First-principles data

At the PBEsol level, La2Au2Zn4InGa in C222 (remark: doubtful: the cell and its end members may not have kept one structure) shows an enthalpy of mixing ΔH_mix from the I-4m2 end members LaAuZn2In and LaAuZn2Ga of 0.022 meV/atom.